compound  system  theory  remark  work function [eV]
ZrSeTe  two-dimensional crystal  optB88-vdW  doubtful  4.53
ordered FeS0.5Te0.5  two-dimensional crystal, uniaxial ΔL/L0 = +4.8% along the in-plane direction orthogonal to a shortest lattice vector  DFT (PBEsol)  doubtful  4.38
WSe2  two-dimensional crystal, uniaxial ΔL/L0 = +6% along the in-plane direction orthogonal to a shortest lattice vector  DFT-LDA  -  5.10
MoReS4  two-dimensional crystal, under an in-plane biaxial strain of -0.8%  DFT (PBE)  -  4.51
FeSe  sheet  DFT (PBE)  doubtful  4.40
WReS4  two-dimensional crystal  DFT (PBEsol)  -  4.38
ordered ReSe0.5S1.5  two-dimensional crystal  DFT (PBEsol)  doubtful  4.20
NdLaS6  two-dimensional crystal  HSE06 hybrid DFT  doubtful: this k-mesh is coarse for a metal  6.02